SrCuNi2F8 (Cmmm, No. 65) by DFT (r2SCAN) -> theoretical band gap E_g 1.02 eV
FeCoPtPd (Pmmm, No. 47) by MS2 (remark: doubtful: it includes the strain energy of another functional's geometry) -> enthalpy of formation -0.21 eV atom⁻¹